DFT (r2SCAN) predicts that SrIr3Sn2 (space group P6/mmm) has an unscreened intraband plasma energy of 5.01 eV, a minimum Drude plasma frequency over polarization directions of 2.70 eV, a lowest plasmon energy ħω_pl of 4.46 eV, a width of the transparent region above the plasmon frequency of 0.00 eV, a plasmonic quality factor −ε_1/ε_2 at 633 nm of 0.20 and an α_s (opaque sample) of 38 %.

DFT (r2SCAN) predicts that HfTaZn4 (space group F-43m) has an unscreened intraband plasma energy of 2.87 eV, a lowest plasmon energy ħω_pl of 15.45 eV, a plasmonic quality factor −ε_1/ε_2 at 633 nm of 0.04, an α_s (opaque sample) of 44 %, a T_lum (film thickness 10 nm) of 29 % and a mean imaginary dielectric constant ε₂ due to interband transitions at wavelengths of 800 to 2500 nm of 42.